{"compound": "Hg4Zr11N10", "space_group": "P-3m1", "method": "DFT-r2SCAN", "formation energy from the elements [eV/atom]": -1.56}
{"compound": "W₂ZnK₃O₉", "space_group": "P2₁/c, monoclinic", "method": "r2SCAN+U", "formation energy from the elements [eV/atom]": -2.02}
{"compound": "Bi₂O₃", "space_group": "I2₁3, cubic", "system": "spin-unpolarized", "method": "DFT-r2SCAN", "formation energy from the elements [eV/atom]": -1.19, "experimental value": "Bi2O3 (P21/c): formation enthalpy -138 kcal/mol (298 K)"}
{"compound": "Cu₂Ta₃C₂", "space_group": "R3̄m, rhombohedral", "method": "DFT-r2SCAN", "formation energy from the elements [eV/atom]": -0.32}
{"compound": "IrAl₈In₆TlO₂₄", "space_group": "P3̄m1, trigonal", "method": "r2SCANh", "formation energy from the elements [eV/atom]": -2.41}
{"compound": "MgSrSbI", "space_group": "P3m1, trigonal", "method": "DFT-r2SCAN", "formation energy from the elements [eV/atom]": -1.24}
{"compound": "Lu5Cu4Zr10N20", "space_group": "C2/m", "method": "DFT-r2SCAN", "formation energy from the elements [eV/atom]": -1.54}
{"compound": "Ga₂CuFe", "space_group": "Fm3̄m, cubic", "method": "DFT-r2SCAN", "formation energy from the elements [eV/atom]": 0.00}
{"compound": "Sb₂SBr₄", "space_group": "P1, triclinic", "method": "r2SCAN+rVV10", "formation energy from the elements [eV/atom]": -0.58}
{"compound": "RhRu₃", "space_group": "C2/m, monoclinic", "method": "DFT-r2SCAN", "formation energy from the elements [eV/atom]": -0.01}
{"compound": "Mn₃N", "space_group": "P6₃22, hexagonal", "method": "DFT-r2SCAN", "formation energy from the elements [eV/atom]": -0.34, "experimental value": "Mn3N (phase not stated): formation enthalpy -0.338 eV/atom (298 K)"}
{"compound": "Sn₆IrMg₆La₄", "space_group": "Im3̄m, cubic", "method": "DFT-r2SCAN", "formation energy from the elements [eV/atom]": -0.56}
{"compound": "Mo₃K₂S₁₃", "space_group": "P31m, trigonal", "method": "vdW-DF3-opt2", "formation energy from the elements [eV/atom]": -0.62}
{"compound": "K2Si4O9", "space_group": "P-1", "method": "DFT-r2SCAN", "formation energy from the elements [eV/atom]": -2.84, "experimental value": "formation enthalpy -4315.8 kJ/mol (triclinic, 298 K)"}
{"compound": "Zn8Ga4TaSb3N16", "space_group": "P1", "method": "DFT-r2SCAN", "formation energy from the elements [eV/atom]": -0.29}
{"compound": "Ni₄CuCa₂Sr₄O₁₅", "space_group": "C2, monoclinic", "method": "DFT-r2SCAN", "formation energy from the elements [eV/atom]": -2.03}
{"compound": "Hf₂ScGeSi₂", "space_group": "Cmcm, orthorhombic", "method": "DFT-r2SCAN", "formation energy from the elements [eV/atom]": -0.83}
{"compound": "KBaGd2ONI4", "space_group": "C2/m", "method": "r2SCAN+rVV10", "formation energy from the elements [eV/atom]": -2.15}
{"compound": "RuPtTe₄", "space_group": "P2₁/c, monoclinic", "method": "r2SCAN+rVV10", "formation energy from the elements [eV/atom]": -0.31}
{"compound": "Sn₂TlCsO₃", "space_group": "P2₁3, cubic", "method": "DFT-r2SCAN", "formation energy from the elements [eV/atom]": -1.32}
{"compound": "Rb3Bi2(PO4)3", "space_group": "C2/c", "method": "DFT-r2SCAN", "formation energy from the elements [eV/atom]": -2.18}
{"compound": "Ag₂Ga₂AlO₆H", "space_group": "P2₁/m, monoclinic", "method": "DFT-r2SCAN", "formation energy from the elements [eV/atom]": -1.76}
{"compound": "ZrScBS₂", "space_group": "P3m1, trigonal", "method": "DFT-r2SCAN", "formation energy from the elements [eV/atom]": -1.02}
{"compound": "Li32Te15", "space_group": "Im-3m", "system": "no spin", "method": "r2SCAN+rVV10", "formation energy from the elements [eV/atom]": -1.11}